[r2SCAN+rVV10 on rescaled r2SCAN geometries] platinum dialuminide (PtAl₂) [Fm3̄m, #225], C at an interstitial site, most stable site, C taken from CH4 with release of H2 (remark: not checked against measurements; the lowest interstitial has a host atom off its site, which may take a high barrier to reach; in the undisturbed crystal it would dissolve less, bind to vacancies more strongly and perhaps move faster): dissolution energy neglecting zero-point vibrations = 3.39 eV, ZPE-corrected solution energy (ZPE from r2SCAN) = 2.80 eV
[r2SCAN+rVV10] antiparallel bilayer of H-WTe2 sliding from AbA BaB to AbA CbC stacking, sites lettered from the bottom, anions in capitals: cell parameter a (kept at the isolated-layer value) = 3.541 angstrom
[r2SCAN on HSE06 geometries] β-Ga2O3 [C2/m], In on Ga's site next to a vacancy of Ga, charge -2, spin 1/2, on the Ga site with 4 O at a mean 1.84 Å and the Ga site with 6 O at a mean 2.00 Å, about Cs symmetry, nucleus: In with 6 O at 2.08 to 2.23 Å, part of the defect, 6.8 Å from the atom with the most spin (remark: the isotropic part lacks core polarization): isotropic hyperfine coupling constant a_iso for ¹¹⁵In = -0.70 MHz, ¹¹⁵In anisotropic HF coupling A_aniso (A∥ = A_iso + 2A_aniso) = 0.05 MHz
[r2SCAN ΔSCF on r2SCAN+rVV10 geometries] pristine RuAl (110) facet, N atom (bonded to 2 C and Ta; one of 3 alike) of intact adsorbed Ta(NMe2)5, coverage 1.00 per nm² (remark: not checked against measurements; at best metastable, as a reacted form is lower): core-level N 1s binding-energy shift (relative to N bonded to 2 C and Ta in gaseous Ta(NMe2)5, a mean over 5 such atoms, after adding the adsorbate-free surface's work function) = -0.28 eV, initial-state part of the N 1s shift (relative to N bonded to 2 C and Ta in gaseous Ta(NMe2)5, a mean over 5 such atoms, after adding the adsorbate-free surface's work function) = 1.84 eV, final-state (screening) part of the N 1s shift (relative to N bonded to 2 C and Ta in gaseous Ta(NMe2)5, a mean over 5 such atoms, after adding the adsorbate-free surface's work function) = -2.12 eV
[DFT-HSE06] magnesium oxide (MgO), defect pair of F incorporated on the O sublattice and B incorporated on the Mg sublattice, charge +1, spin 1/2, about Cs symmetry, nucleus: B with 3 O at 1.51 to 1.53 Å and 3 Mg at 2.53 to 2.54 Å, part of the defect and with the most spin (remark: in a test radical the isotropic part was over 25% off the all-electron value): a_iso(¹¹B) = 597 MHz, ¹¹B anisotropic hyperfine constant b (A∥ = a + 2b) = 37.1 MHz
[LDA on r2SCAN+rVV10 geometries] substrate-free ZrO₂ film 8 cation layers thick, cut parallel to the (112) plane of the tetragonal P42/nmc crystal, indexed on a 3.6 × 3.6 × 5.2 Å cell, with 1 × (O replaced by 2 F) on each face per 37 Å² cell (remark: not checked against measurements; the bare film is only metastable; it may have no barrier to the lower form; only metastable): ΔE_rxn per O exchanged for 2 F (clean-slab reference, HF consumed, H₂O formed, negative if favored) = -3.120 eV
[LAK on r2SCAN geometries] amorphous In-Ga-Zn oxide (In:Ga:Zn = 2:3:1), H atom (neighbours In at 1.94 Å (which has 5 O), In at 2.08 Å (4 O); nearest O at 2.59 and 2.65 Å) at an O vacancy holding one H (charge 0; as H on metal; the missing O was bonded to 3 In; nearest metals In at 2.0 Å, In at 2.1 Å, Ga at 2.4 Å, In at 2.6 Å and Ga at 3.1 Å) (remark: a learned potential made the glass; it may ionize in a larger cell; this form is never the stable one in HSE06): s-like net spin within the atom's PAW radius = 0.010 electrons
[DD-r2SCAN] α-quartz SiO2 [P3221], C on O's site next to N on O's site, in its lowest form at each charge (remark: the supercell may bias an open shell's anisotropy; depends on the cell's size; not checked against measurements): slope of the defect formation energy versus biaxial strain in the (001) plane (tensile positive) for charge state 0 = 88 meV/%, strain sensitivity of the defect formation energy under [100] uniaxial tensile stress, signed minimum over orientations (q = 0) = -39 meV/%, strain derivative of the defect formation energy for uniaxial stress along [100] (tensile strain positive), charge state 0, maximum over defect orientations = 118 meV/%